formula & symmetry & system & method & remark & result \\
\hline
amorphous SiO2 with one OH group to six Si (modelled as Si36O75H6) & - & reaction Si-O + HBr → Si-Br + H-O of one molecule with one Si-O bond, at one 1.63 Å bond picked for a low transition state, with the attacked Si bonded to 4 O, and the leaving O to 2 Si at an angle of 136° to the bond, at the transition state & r2SCAN+rVV10 & the glass is a bond-switching model & Si–O distance for the scissile bond (attacked to departing atom) 1.78 angstrom; distance from the molecule-derived Br to the attacked Si site 2.82 angstrom; d(Br_molecule–H_transferred) 1.81 angstrom; interatomic distance between the departing O and the migrating H 1.09 angstrom \\
aqueous TaO(OH)2-OTaO(OH)2 + F⁻ reaction (Ta–O cleavage, Ta2O5 cluster model) & - & extra explicit waters: 2, etchant: 1 M, path: new group binds to the metal first & LC-ωPBE-D3(BJ)/SMD//B3LYP-D4 & this method missed its lab check; rough, as its top isn't a saddle; the metal has fewer neighbors than in many solids, so may react far more easily than its film; the metal may hold too few waters; ωB97M-V's barriers on metals are below measured ones; forms with a further bridge, which can be much lower, were left out & Gibbs energy of activation at 25 °C taken as the largest increase from the reactants or any preceding minimum 40.7 kJ mol⁻¹; log10 k (Eyring, per bond, k in s⁻¹, 25 °C, 1 M etchant) 5.7 \\
S-covered Ru(10-10) at a coverage of 2.2 S atoms/nm², starting from the clean surface & - & reaction S(g) → S(surface), 0.92 nm² surface cell & r2SCAN+rVV10 & this method missed its lab check; r2SCAN+rVV10's magnetism here may be an artefact & avg. reaction energy, zero to current coverage -6.17 eV \\
underdense amorphous InGaZnO4 of density 4.75 g/cm³ & - & O atom (neighbours In at 2.08 Å (which has 4 O), In at 2.09 Å (5 O), In at 2.13 Å (3 O); 2.43 Å from the defect) at an O vacancy (charge 0; the missing O was bonded to 2 In and 1 Ga; nearest metals In at 1.5 Å, Ga at 1.7 Å, Zn at 2.5 Å, In at 2.7 Å and Ga at 3.0 Å) & LAK ΔSCF on r2SCAN geometries & not checked against measurements; a learned potential made the glass; includes a lasting rearrangement of the glass & O 1s chemical shift in binding energy, referenced to the average of all O sites in the defect-free film -0.14 eV \\
the aqueous cleavage of the Ge-O bond of Ge(OGeH3)2(OH)-OGeH3 (a cluster model of GeO2) by water & - & 3 further explicit waters, in pure water, an alternative to the lowest path found, associative path & ωB97M-V/C-PCM//B3LYP-D4 & this method missed its lab check & Gibbs energy of activation at 25 °C taken as the largest increase from the reactants or any preceding minimum 66.5 kJ mol⁻¹ \\
orthorhombic titanium silicide (TiSi2) & Fddd, #70 & random distribution of Sn on the Si sublattice, defect-to-lattice-site ratio 6.2:100, corresponding to 9% of the silicon positions & PBEsol & - & g(EF), electronic density of states per atom at the Fermi level 0.39 states/(eV atom) \\
near-interface H interstitial in the o-HfO2(100)/a-SiO2 stack & - & on the a-SiO2 side, 1.5 Å from interface 2, bonds: 1 O at charge +1, 1 Hf and 1 Si at charge -1 & TASK & one site in one model; its depth differs with its charge; the same calculation in HSE06 missed its lab check & position of the +1/-1 level above the valence-band top of orthorhombic HfO2 3.98 eV \\
amorphous In-Ga-Zn oxide (In:Ga:Zn = 2:3:1) & - & O atom (neighbours Ga at 1.84 Å (which has 4 O), Ga at 1.97 Å (4 O), In at 2.20 Å (5 O), In at 2.29 Å (6 O)), defect-free, quenched sample 6, 1 eV broadening, energy scale calibrated to ZnO's measured peak & r2SCAN with a full core hole & such values missed their lab check; a learned potential made the glass & O K-edge absorption threshold (taken at a cross-section of 0.25 Mb) 532.77 eV; normalized first moment of the O K-edge XAS spectrum over 528–548 eV 538.53 eV; photon energy of the 1st of 3 absorption maxima at the oxygen K edge 534.3 eV; energy of the 2nd of 3 peaks in the O K-edge XANES 537.0 eV; photon energy at the 3rd of 3 O K-edge absorption maxima 542.9 eV \\
SiO2(101) (α-cristobalite, 4.9 OCH3 nm⁻²) & - & Cl atom (in Cl3Si; bonded to Si; one of 3 alike) of reacted SiCl4 (split into Cl3Si (on O) and CH3Cl (with CH3 from the slab, with no bond to the surface)), adsorbate coverage of 0.61 per nm² & r2SCAN ΔSCF on r2SCAN+rVV10 geometries & not checked against measurements; other products may be lower & Cl 2p3/2 core-electron binding energy shift (ΔCEBE) relative to Cl bound to Si in an isolated SiCl4 molecule -1.40 eV; initial-state component of the Cl 2p3/2 binding energy shift with respect to Cl bound to Si in gaseous SiCl4 -0.75 eV; electronic relaxation part of the chlorine 2p3/2 XPS shift, referenced to Cl attached to Si in SiCl4 vapour -0.65 eV \\
reaction Mo((CH3)3CN)2Cl2* → Mo((CH3)3CN)2Cl* + Cl* on Mo(110) precovered with 3.4 C2H5 per nm² & - & surface cell area 1.75 nm² & RPBE//rev-vdW-DF2 & the saddle has no imaginary mode on a rigid slab & ETS relative to the gas-phase reactant -0.05 eV \\
tetragonal Ru-Al compound Ru2Al3 & I4/mmm, #139 & vacancy-assisted niobium migration, begun from Nb on an Ru site and an Ru vacancy, lowest pair configuration with Nb relocated to an Al site & RPBE on r2SCAN geometries & not checked against measurements; an upper bound; activation energies built on it missed their lab check & migration barrier within the (001) plane 2.92 eV; upper bound on the barrier to 3D long-range migration, Em 7.81 eV; highest saddle-point energy for solute jumps, relative to the most stable solute–vacancy pair 1.87 eV \\
wurtzite AlN & P63mc & C on N's site next to a vacancy of Al, net spin 0 μB at charge 0 and 1 μB at charge -1, in a metastable form at charge -1 & DD-r2SCAN & it has rearranged away from the named sites; one charge is never the lowest (negative U); the same atoms are lower as another defect; from an extrapolated curve; such barriers missed their lab check, and real ones can be far lower & classical e⁻ capture barrier (CCD curve crossing, q_initial = 0) 0.45 eV \\
CdTe (F-43m) at a substitutional Li doping level of 2.3×10²⁰ cm⁻³ (Cd-site dopant fraction x = 1.56%) & - & ordered neutral dopants, r2SCAN+rVV10 lattice parameters of the pristine host, spin-orbit coupling neglected & LAK on r2SCAN geometries & not checked against measurements & hole Fermi energy measured down from the top of the valence band 0.078 eV; EC − EF 1.510 eV \\
Zn_2 cluster on the clean NiAl(110) surface & - & most stable cluster geometry obtained, surface reaction not included & RPBE & the same calculation in r2SCAN+rVV10 missed its lab check & energy per atom to break the cluster up completely into isolated adatoms on the surface 0.03 eV; dissociation energy for loss of one atom as an isolated adatom 0.07 eV; energy per metal atom referenced to the bulk phase of the metal 0.04 eV; cohesive energy per atom of the adsorbed cluster, including its bonding to the surface, vs. free atoms (positive = bound) 0.70 eV \\
H/Ge(001)-(2×1) (fully covered apart from the reacting sites) & - & band of the rock of BH2 bonded to two Ge (mixed with the twist of BH2 bonded to two Ge; one mode per cell) at the reacting site after the step B2H6(g) → BH3* + BH3(g) (at the two atoms of one dimer (bare Ge and bare Ge)), cell area 2.6 nm² & r2SCAN+rVV10 & the product may have lower forms & assigned motion's contribution to the vibrational band 64 % \\
corundum (Al2O3) & - & silicon incorporated on the aluminum sublattice paired with magnesium incorporated on the aluminum sublattice (Si_Al–Mg_Al), charge +1, spin 1/2, about C1 symmetry, nucleus: O with 3 Al at 1.87 to 2.05 Å and 1 Mg at 2.33 Å, with the most spin & PBEsol on HSE06 geometries & - & ¹⁷O isotropic hyperfine coupling constant -24.2 MHz; uniaxial hyperfine constant b of the oxygen-17 nucleus (A∥ = a + 2b) -72.2 MHz; electric quadrupole interaction constant eQV_zz/h of O-17 -6.84 MHz; integrated spin magnetization in the atom's Voronoi volume 0.469 electrons \\
single Ti adatom at a type-A step edge (square microfacet) of Re(0001) & - & - & RPBE & the same calculation in r2SCAN+rVV10 missed its lab check on barriers & Ed on the upper terrace (hop mechanism) 0.120 eV; step-edge diffusion barrier (hopping along the step's foot) 0.336 eV; step-edge crossing barrier for a downward hop, referenced to the adatom at the upper edge 0.624 eV; additional step-edge barrier for hopping down, taken as descent saddle energy minus terrace saddle energy 0.688 eV; exchange barrier for interlayer transport down the step, measured from the upper-edge site 0.802 eV; Ehrlich–Schwöbel barrier via atomic exchange (saddle-point energy at the step minus that on the terrace) 0.866 eV \\
tetragonal HfO2 in P42/nmc with Al at 6.25% and Gd at 6.25% of the cation sites and O vacancies at 3.12% of the O sites for charge neutrality & - & unstressed, disorder represented by a single Hf28Al2Gd2O62 quasirandom cell & r2SCAN+rVV10 & the tetragonal cell is distorted, and is tetragonal only on average & effective coordination number of Al 4.3; average bond length lav of Al 1.833 angstrom; effective coordination number of Hf 6.6; average bond length lav of Hf 2.129 angstrom; effective coordination number of Gd 6.9; average bond length lav of Gd 2.347 angstrom \\
a-Ga-Zn-O (cation ratio Ga:Zn = 5:1) & - & O atom (bonded to 3 Ga; 3.59 Å from the defect) at interstitial H (charge +1; as a hydroxyl; nearest metals Ga at 2.3 Å, Ga at 2.8 Å, Ga at 2.9 Å, Zn at 2.9 Å and Ga at 3.1 Å) & LAK on r2SCAN geometries & such values missed their lab check; a learned potential made the glass & C_Q(¹⁷O) 4.41 MHz \\
hexagonal GaN & - & missing nitrogen atom paired with tin incorporated on the gallium sublattice (v_N–Sn_Ga), charge +1, spin 1/2, about C1 symmetry, nucleus: Ga with 4 N at 1.93 to 1.95 Å, 6.51 Å from the atom with the most spin & HSE06 & - & ⁶⁹Ga quadrupolar coupling constant CQ -5.27 MHz; EFG asymmetry (Vxx − Vyy)/Vzz 0.58; integrated spin magnetization in the atom's Voronoi volume 0.006 electrons; s contribution to the site's PAW-sphere spin magnetisation 0.002 electrons; p-projected spin magnetization within the atom's PAW sphere 0.003 electrons; d-orbital spin population in the atom's PAW sphere 0.001 electrons \\
cyclo[CH(SiH3)CHCHCHCH] adsorbed on Si-terminated ZrSi2(021) (axes c < a < b) & - & - & detailed balance with unit sticking on rev-vdW-DF2 & this method missed its lab check on binding energies & common logarithm of the desorption rate coefficient k_des in s⁻¹ at 200 °C 4.1; common logarithm of the desorption rate coefficient k_des in s⁻¹ at 300 °C 6.5; common logarithm of the desorption rate coefficient k_des in s⁻¹ at 400 °C 8.2 \\
P substituting for Mo at the metastable form of the coincidence interface of tetragonal MoSi2(110) with O-terminated α-quartz SiO2(0001) & - & one solute atom per 1.59 nm², matched at 9:7 surface cells, rotated by 19°, SiO2 strained by 4.4% and 4% & r2SCAN & not checked against measurements; an idealized interface, with no sites tried inside the SiO2; the partner has distorted; the clean interface may be only metastable; the host has moments that may be an artifact; the conductor would break within itself first; the fracture surfaces are metastable; the bare oxygen-rich face may have a lower form & energy to move a solute from a substitutional site in bulk MoSi2 to the MoSi2 fracture surface (negative if bound) -7.38 eV \\
a-In-Zn-O (cation ratio In:Zn = 5:1) & - & Zn atom (bonded to 4 O at 1.93 to 2.05 Å), melt-quench model no. 7, without defects & LAK on r2SCAN geometries & such values missed their lab check; a learned potential made the glass; the sign means little, as η is near 1 & electric quadrupole interaction constant C_Q(⁶⁷Zn) 23.6 MHz \\
a-In-Zn-O (cation ratio In:Zn = 1:1) & - & O atom (bonded to 4 In; 2.63 Å from the defect) at an O vacancy holding two H (charge 0; as two H on metals; the missing O was bonded to 3 In and 1 Zn; nearest metals Zn at 1.9 Å, In at 2.1 Å, In at 2.2 Å, In at 2.8 Å and In at 3.0 Å) & r2SCAN & such values missed their lab check; a learned potential made the glass & C_Q(¹⁷O) 2.62 MHz; electric-field-gradient (EFG) asymmetry η 0.86 \\
monoclinic HfO2 & P21/c & Sn on Hf's site next to interstitial H, net spin 0 μB at charge -1 and 1 μB at charge -2, in a metastable form at charge -2 & r2SCAN & one charge is never the lowest (negative U); the pair isn't bound at some charges; from an extrapolated curve; such values missed their lab check & reorganization energy in charge state -2, from the optimized geometry of charge state -1 0.83 eV; HR factor, q = -2, starting at the q = -1 geometry 18 \\
the aqueous cleavage of the Si-Sb bond of SiF3-SbH2 (a cluster model of antimony-doped silicon) by F⁻ & - & 3 further explicit waters, etchant at 1 mol/L, associative path & ωB97M-V/SMD//B3LYP-D4 & this method missed its lab check & ΔG(TS4) vs. separated reactants (H transfer, 25 °C) -4.8 kJ mol⁻¹; ΔG of the product complex vs. separated reactants (25 °C) -103.2 kJ mol⁻¹ \\
an interstitial O2 molecule in amorphous In-Zn oxide (In:Zn = 2:1) & - & - & HSE06 & a learned potential made the glass; not checked against measurements, and a related check on crystals missed & s.d. of the 0/-1 charge transition level (CTL) among sites beside voids 0.27 eV \\
H3PO4 attack on cluster-modeled low-k organosilicate (Si(CH3)(OH)2-OSiH3) in water with Si-O bond rupture & - & with 1 more explicit water and 1 M etchant, adduct-forming associative path & r2SCAN-D4/SMD//B3LYP-D4 & this method missed its lab check & Gibbs energy of activation at 25 °C taken as the largest increase from the reactants or any preceding minimum 87.9 kJ mol⁻¹; log10 k (Eyring, per bond, k in s⁻¹, 25 °C, 1 M etchant) -2.6 \\
Si(100)(2×1) with two H atoms per dimer (one on each Si) & - & etch step (*Si)2(*SiH)SiH + F2(g) → (*Si)(*SiH)SiHF + *SiF (F2 breaking the Si-Si back bond; biaxially strained by -2%), 1.14 nm² surface cell & RPBE//r2SCAN+rVV10 & not checked against measurements & product energy minus the sum of the isolated reactant energies -5.89 eV \\
an extra F atom in amorphous Ta75Si25 & - & mean over cells, no tunneling & RPBE + harmonic transition-state theory on rescaled r2SCAN geometries and vibrations & not checked against measurements; a most stable site has a host atom moved to another place, and a lower one may have been missed; for H in metallic glasses such barriers are mostly above the measured ones; a learned potential made the glass; may be off by several orders of magnitude & log10 of the diffusion coefficient in m²/s at 25 °C -31.3; log10 of the diffusion coefficient in m²/s at 100 °C -26.4; log10 of the diffusion coefficient in m²/s at 400 °C -17.6 \\
Co atom adsorbed on the surface of a freestanding 1T-SnS2 monolayer & - & - & rev-vdW-DF2 & the adatom has sunk in, nearly as a split interstitial; such values missed their lab check & E(+/0) - E_VBM 0.73 eV; E_CBM - E(+/0) 0.75 eV; (+1/0) charge transition level relative to the vacuum level -6.21 eV \\
van der Waals bilayer of WSSe in AbA BcB registry with the S sides of its two S-W-Se layers facing each other & - & under +2% biaxial strain, stacking listed bottom to top, anions in uppercase & LDA & not checked against measurements & theoretical electronic band gap 0.70 eV \\